Formula	Symmetry	Method	Result
Sc2OS2	C2/m	AFQMC on cohesion (with the RPA's size correction)	cohesive energy by AFQMC 6.02 eV per atom; share of the cohesive energy that comes from correlation 31 %
β-BaZn2As2	I4/mmm	r2SCAN+rVV10	shear modulus 30 GPa; Young's modulus 77 GPa
SrAlSiN3	P21	r2SCAN+rVV10	bulk modulus 174 GPa
NdMgAsO	P4/nmm	a photovoltaic cell's simulation (drift-diffusion, with HSE06's gap and AMSET on r2SCAN's bands)	cell efficiency under the laser at 450 nm 28.13 %; fill factor under the laser at 450 nm 73 %; short-circuit current per watt under the laser at 450 nm 288 mA/W; open-circuit voltage under the laser at 450 nm 1.34 V
KSbO3-type Bi3Ir3O11	-	DFT (r2SCAN)	volume 12.2 Å³ per atom
Lu6Ni2Sn	Immm	DFT (r2SCAN)	density 10.10 g/cm³; energy above competing phases 21 meV/atom; cohesive energy 4.68 eV/atom; states at Fermi level 0.67 per eV per atom
Mg6TiO8	Fm-3m	the RPA on the volume (on r2SCAN's orbitals)	volume by the RPA 10.01 Å³ per atom
Ta3Cr3N	Fd-3m	DFT (r2SCAN)	largest atomic moment 0.78 μB; magnetisation 0.09 T; size of the spin polarisation at Fermi level 54 %